First-principles data

We ran r²SCAN on A-site-ordered BaNdMn2O6 and found that its Curie temperature without 4f moments is 342 K, its mean field temperature without 4f moments is 411 K, its Curie Weiss temperature without 4f moments is 411 K, its magnon bandwidth is 102 meV, its spin wave stiffness is 343 meV Å² and its exchange stiffness is 8.2 pJ/m.